crystal & system & functional & remark & result \\
\hline
the aqueous cleavage of the Mo-O bond of MoO2(OH)-OMoO2OH (a cluster model of MoO3) by two HF & 3 further explicit waters, etchant at 1 mol/L, its parts already together, an alternative to the lowest path found, a path on which the metal first binds the new group & PBE0-D3(BJ)/SMD//B3LYP-D4 & this method missed its lab check; the metal has fewer neighbors than in many solids, so may react far more easily than its film; the metal may hold too few waters; ωB97M-V's barriers on metals are below measured ones; forms with a further bridge, which can be much lower, were left out & overall free-energy barrier ΔG‡ (25 °C, largest climb from the reactants or any earlier minimum) 34.3 kJ mol⁻¹ \\
Si-Si bond cleavage in SiF$_3$-SiH$_2$F (a cluster model of silicon) by HF in aqueous solution & microsolvated by 3 extra waters, 1 mol/L etchant, associative route & DLPNO-CCSD(T)/CBS//B3LYP-D4 plus ωB97M-V/SMD solvation & this method missed its lab check & Δ‡G at 25 °C (greatest increase from the reactants or any preceding local minimum, counting those off the path) 111.3 kJ mol⁻¹; log10 k (Eyring, per bond, k in s⁻¹, 25 °C, 1 M etchant) -6.7 \\
aqueous oxidation of the Si-Ge bond of Si(OH)-Ge at a corner of a ten-atom cage cut from silicon and capped with H, as on a (111) face, with Si elsewhere (a cluster model of SiGe) by HO2⁻ & with 3 extra water molecules treated explicitly, 1 mol L⁻¹ etchant, oxidation via a multistep mechanism & ωB97M-V/C-PCM//B3LYP-D4 & this method missed its lab check; ωB97M-V's barriers for Ge and SiGe are far above those from measured etch rates & overall free-energy barrier ΔG‡ (25 °C, largest climb from the reactants or any earlier minimum) 41.0 kJ mol⁻¹; log10 k (Eyring, per bond, k in s⁻¹, 25 °C, 1 M etchant) 5.6 \\
cleavage of the Si–N bond in the cluster model Si(SiH$_3$)$_3$–NHSiH$_3$ of silicon-rich nitride by the anion OH⁻ in water & microsolvated by 3 extra waters, 1 mol/L etchant, associative route & LC-ωPBE-D3(BJ)/SMD//B3LYP-D4 & this method missed its lab check; ωB97M-V's Si-N barriers are far below those from measured etch rates & overall free-energy barrier ΔG‡ (25 °C, largest climb from the reactants or any earlier minimum) 65.3 kJ mol⁻¹; log10 k (Eyring, per bond, k in s⁻¹, 25 °C, 1 M etchant) 1.3 \\
V–O bond cleavage in VO(OH)$_2$-OVO(OH)$_2$ (a cluster model of V$_2$O$_5$) by HF in aqueous solution & 3 additional explicit water molecules, 1 M etchant, alternative to the lowest pathway found, incoming group binds to the metal first & ωB97M-V/C-PCM//B3LYP-D4 & this method missed its lab check; the metal has fewer neighbors than in many solids, so may react far more easily than its film; the metal may hold too few waters; ωB97M-V's barriers on metals are below measured ones; forms with a further bridge, which can be much lower, were left out & overall free-energy barrier ΔG‡ (25 °C, largest climb from the reactants or any earlier minimum) 73.7 kJ mol⁻¹ \\
the aqueous cleavage of the Sn-O bond of Sn(OH)F2-OSn(OH)3 (a cluster model of SnO2) by H2O2 (keeping its O-O bond) & 3 further explicit waters, etchant at 1 mol/L, a path on which the metal first binds the new group & PBE0-D3(BJ)/SMD//B3LYP-D4 & this method missed its lab check; rough, as its top isn't a saddle; the metal has fewer neighbors than in many solids, so may react far more easily than its film; the metal may hold too few waters; ωB97M-V's barriers on metals are below measured ones; forms with a further bridge, which can be much lower, were left out & Δ‡G at 25 °C (greatest increase from the reactants or any preceding local minimum, counting those off the path) 55.5 kJ mol⁻¹; log10 k (Eyring, per bond, k in s⁻¹, 25 °C, 1 M etchant) 3.1 \\
cleavage of the Y–O bond of the yttrium silicate cluster model Y(OH)$_2$(H$_2$O)-OSi(OH)$_3$ by HF$_2$⁻ in water & explicit solvation by 3 further H2O, 1 mol dm⁻³ etchant, mechanism in which the metal first coordinates the new ligand & ωB97M-V/SMD//B3LYP-D4 & this method missed its lab check; the metal has fewer neighbors than in many solids, so may react far more easily than its film; the metal may hold too few waters; ωB97M-V's barriers on metals are below measured ones; forms with a further bridge, which can be much lower, were left out & overall free-energy barrier ΔG‡ (25 °C, largest climb from the reactants or any earlier minimum) 33.4 kJ mol⁻¹; log10 k (Eyring, per bond, k in s⁻¹, 25 °C, 1 M etchant) 6.9 \\
corner-site Si(OH)-Si bond of a Si10 cluster model of H-terminated Si(111), oxidized in water by a H$_2$O$_2$ + NH$_3$ mixture & 3 additional explicit waters, 1 M preassociated etchant, alternative (not the lowest) path, multistep oxidation & ωB97M-V/C-PCM//B3LYP-D4 & this method missed its lab check & overall free-energy barrier ΔG‡ (25 °C, largest climb from the reactants or any earlier minimum) 68.3 kJ mol⁻¹ \\
Si–Si bond rupture in aqueous medium with OH⁻ as the etching species (silicon represented by the cluster Si(OH)$_3$–SiF$_3$) & 3 additional explicit water molecules, 1 M etchant, associative pathway, not the lowest path found & ωB97M-V/C-PCM//B3LYP-D4 & this method missed its lab check & overall free-energy barrier ΔG‡ (25 °C, largest climb from the reactants or any earlier minimum) 78.9 kJ mol⁻¹ \\
aqueous cleavage of the Si-O bond of Si(OH)2-O in the ring Si(OH)2O(Si(OH)2O) (a cluster model of strained SiO2) by H3PO4 & 3 additional explicit water molecules, 1 M etchant, associative pathway, not the lowest path found & ωB97M-V/C-PCM//B3LYP-D4 & this method missed its lab check; a structure keeps a stray imaginary mode & overall free-energy barrier ΔG‡ (25 °C, largest climb from the reactants or any earlier minimum) 24.1 kJ mol⁻¹ \\
aqueous OH⁻ attack on the Si-H bond of the H-rich nitride or polysilazane model cluster SiH$_2$(NH$_2$)-H & 3 additional explicit water molecules, 1 M etchant, associative pathway, not the lowest path found & LC-ωPBE-D3(BJ)/SMD//B3LYP-D4 & this method missed its lab check & overall free-energy barrier ΔG‡ (25 °C, largest climb from the reactants or any earlier minimum) 67.4 kJ mol⁻¹ \\
the aqueous cleavage of the Si-Si bond of SiH(SiH3)2-SiH3 (a cluster model of silicon) by OH⁻ & 1 further explicit water, etchant at 1 mol/L, associative path & ωB97M-V/C-PCM//B3LYP-D4 & this method missed its lab check; with so few waters the barrier may be far off & overall free-energy barrier ΔG‡ (25 °C, largest climb from the reactants or any earlier minimum) 32.6 kJ mol⁻¹; log10 k (Eyring, per bond, k in s⁻¹, 25 °C, 1 M etchant) 7.1 \\
the aqueous cleavage of the Si-O bond of Si(NH2)(OH)2-OSiH3 (a cluster model of silicon oxynitride) by water (helped by H3PO4) & 3 further explicit waters, etchant at 1 mol/L, an alternative to the lowest path found, associative path & ωB97M-V/C-PCM//B3LYP-D4 & this method missed its lab check & overall free-energy barrier ΔG‡ (25 °C, largest climb from the reactants or any earlier minimum) 67.6 kJ mol⁻¹ \\
aqueous cleavage of the Ti-N bond of Ti(OOH)(OH)2-NHTi(OH)3 (a cluster model of titanium nitride in peroxide) by HF & explicit solvation by 3 further H2O, 1 mol dm⁻³ etchant, mechanism in which the metal first coordinates the new ligand & ωB97M-V/C-PCM//B3LYP-D4 & this method missed its lab check; the metal has fewer neighbors than in many solids, so may react far more easily than its film; the metal may hold too few waters; ωB97M-V's barriers on metals are below measured ones; forms with a further bridge, which can be much lower, were left out & overall free-energy barrier ΔG‡ (25 °C, largest climb from the reactants or any earlier minimum) 16.8 kJ mol⁻¹; log10 k (Eyring, per bond, k in s⁻¹, 25 °C, 1 M etchant) 9.9 \\
Si–Ge bond cleavage in Si(OH)$_2$F-GeH$_3$ (a cluster model of SiGe) by HF in aqueous solution & microsolvated by 3 extra waters, 1 mol/L etchant, associative route & ωB97M-V/SMD//B3LYP-D4 & this method missed its lab check; ωB97M-V's barriers for Ge and SiGe are far above those from measured etch rates & overall free-energy barrier ΔG‡ (25 °C, largest climb from the reactants or any earlier minimum) 58.8 kJ mol⁻¹; log10 k (Eyring, per bond, k in s⁻¹, 25 °C, 1 M etchant) 2.5; log10 k$_{Eyring}$ (second order, per bond, k in L mol⁻¹ s⁻¹, dilute limit, 25 °C) 2.5 \\
Si-H cleavage, SiH(GeH$_3$)$_2$-H cluster for SiGe, HF$_2$⁻ with NH$_4$⁺, aqueous & extra explicit H2O: 3, etchant: 1 mol/L, preassociated, mechanism: associative & LC-ωPBE-D3(BJ)/SMD//B3LYP-D4 & this method missed its lab check & overall free-energy barrier ΔG‡ (25 °C, largest climb from the reactants or any earlier minimum) 85.5 kJ mol⁻¹; log10 of the pseudo-first-order Eyring rate constant per bond in s⁻¹ at 25 °C and 1 mol/L preassociated etchant -2.2 \\